DFT results

cubic gallium(III) arsenide, (B_Ga–Ga_As) defect complex, charge -1, spin 1/2, about Cs symmetry, nucleus: Ga with 4 As at 2.46 to 2.47 Å, 6.21 Å from the atom with the most spin, mean of 2 alike by hybrid DFT (HSE06) (remark: the isotropic part lacks core polarization) → smallest-magnitude principal value of the ⁶⁹Ga hyperfine tensor 43.9 MHz, intermediate-magnitude principal value of the ⁶⁹Ga hyperfine tensor 45.1 MHz, largest-magnitude principal value of the ⁶⁹Ga hyperfine tensor 66.4 MHz
wurtzite gallium(III) nitride [No. 186], (Be_Ga–Mn_Ga) defect complex, charge -1, spin 2, about Cs symmetry, nucleus: Ga with 4 N at 1.94 to 1.97 Å, 3.1 Å from the atom with the most spin, mean of 2 alike by hybrid DFT (HSE06) (remark: the isotropic part lacks core polarization) → smallest-magnitude principal value of the ⁶⁹Ga hyperfine tensor 20.4 MHz, intermediate-magnitude principal value of the ⁶⁹Ga hyperfine tensor 20.6 MHz, largest-magnitude principal value of the ⁶⁹Ga hyperfine tensor 23.5 MHz
zinc-blende GaP [F-43m], O on P's site next to Te on P's site, charge +1, spin 1/2, about C1 symmetry, nucleus: Ga with 4 P at 2.36 Å, 3.87 Å from the atom with the most spin, the lower in isotropic coupling's size of 2 such by hybrid DFT (HSE06) (remark: this charge is never the stable one; the isotropic part lacks core polarization) → smallest-magnitude principal value of the ⁶⁹Ga hyperfine tensor 102 MHz, intermediate-magnitude principal value of the ⁶⁹Ga hyperfine tensor 103 MHz, largest-magnitude principal value of the ⁶⁹Ga hyperfine tensor 118 MHz
monoclinic gallium(III) oxide, (Fe_Ga–Zn_Ga) defect complex, charge 0, spin 2, on the Ga site with 4 O at a mean 1.84 Å and the Ga site with 6 O at a mean 2.00 Å, about C1 symmetry, nucleus: Ga with 6 O at 1.92 to 2.06 Å, 3.07 Å from the atom with the most spin by hybrid DFT (HSE06) (remark: the isotropic part lacks core polarization) → smallest-magnitude principal value of the ⁶⁹Ga hyperfine tensor 9.08 MHz, intermediate-magnitude principal value of the ⁶⁹Ga hyperfine tensor 9.15 MHz, largest-magnitude principal value of the ⁶⁹Ga hyperfine tensor 12.5 MHz